DFT results

crystal; case; method; remark; result
otherwise H-covered GaN(0001)-2×2 with N adatoms; reaction CH3* + H* → CH4(g) (recombinative desorption) at an adatom and the nearest rest atom (N-CH3 and Ga-H), 1.05 nm² cell; RPBE//r2SCAN+rVV10; not checked against measurements; "reaction energy with products at infinite separation 1.36 eV; ΔE_r to the adsorbed product state, prior to desorption 1.49 eV; desorption energy of the gaseous product -0.13 eV"
Si(100)-(2×1):H with one H per dimer atom; reaction Si-H* + Hf(MeCp)2Me(OMe) → Si-OMe* + HfH(MeCp)2Me (Hf(MeCp)2Me(OMe) = methoxo(methyl)bis(methylcyclopentadienyl)hafnium), surface cell area 1.18 nm²; optB88-vdW//r2SCAN+rVV10; not checked against measurements; reaction energy between isolated reactants and isolated products 0.66 eV
the reaction Al(iPr-amd)Cl2* → AlCl2* + iPr-amd* on Al-terminated θ-CuAl2(001); iPr-amd: N,N'-diisopropylacetamidinate; optB88-vdW//rev-vdW-DF2; this method puts whole depositions too far uphill; energy change of the surface reaction, each species adsorbed on its own -0.21 eV
(2×1)-reconstructed Si0.5Ge0.5(100) with each dimer atom capped by one Cl; reaction Cl* + AsH3 → AsH2* + HCl, surface cell area 1.22 nm²; ωB97M-V//r2SCAN+rVV10; "not checked against measurements; one random arrangement of the alloy"; "energy of the adsorbed products relative to the separated reactants 0.19 eV; reaction energy between isolated reactants and isolated products 0.24 eV; desorption energy of the gaseous by-product 0.06 eV"
Langmuir–Hinshelwood step IrCl(CO)3* + SiH3* → Ir(CO)3* + SiH3Cl* on Ir(111); -; optB88-vdW//rev-vdW-DF2; this method puts whole depositions too far uphill; energy change of the surface reaction, each species adsorbed on its own 0.62 eV
the reaction cyclo[CCCHCHCHCH]* → CCHCHCHCHC* on Si-terminated Mo3Si(110); -; RPBE//rev-vdW-DF2; not checked against measurements; energy change of the surface reaction, each species adsorbed on its own 0.91 eV
the reaction star-C4* → CCC* + C* on Si-terminated tetragonal MoSi2(112); star-C4: three bare carbon atoms around a fourth; rev-vdW-DF2; "not checked against measurements; the surface itself rearranges"; energy change of the surface reaction, each species adsorbed on its own -0.22 eV
AlH2I* dissociation to AlHI* + H* at the (111) surface of copper; -; optB88-vdW//rev-vdW-DF2; "this method puts whole depositions too far uphill; an adsorbate has partly split"; energy change of the surface reaction, each species adsorbed on its own -0.05 eV
TiN(100) (clean surface); "reaction MoF6 → MoF5* + F* at a full inhibitor layer of acetylacetone (enol) (bound by Hacac → C5H7O2* + ½ H2; 3.4 per nm²), less one molecule per cell,, surface cell area 1.78 nm²"; rev-vdW-DF2//r2SCAN+rVV10; "not checked against measurements; other bonds change too"; energy of the adsorbed products relative to the separated reactants -3.46 eV
clean W(110); "reaction HfCp(NMe2)3 → C11H22HfN3* + H* (by C-H scission; HfCp(NMe2)3 = (cyclopentadienyl)tris(dimethylamido)hafnium) at a full inhibitor layer of (dimethylamino)trimethylsilane (bound by SiMe3(NMe2) → SiC5H14N* + ½ H2; 2.0 per nm²), less one molecule per cell,, surface cell area 1.48 nm²"; optB88-vdW//r2SCAN+rVV10; not checked against measurements; energy of the adsorbed products relative to the separated reactants -2.23 eV
the reaction CH3CH2CH3* → CH3CH2CH2* + H* on Ni/Si-terminated NiSi(010) (axes b < a < c); -; rev-vdW-DF2; not checked against measurements; energy change of the surface reaction, each species adsorbed on its own -0.56 eV
the reaction Ta(NH2)I3* → Ta(HI)(NH)I2* on N-terminated ε-TaN(10-11); -; r2SCAN+rVV10//rev-vdW-DF2; this method puts whole depositions too far uphill; energy change of the surface reaction, each species adsorbed on its own 1.70 eV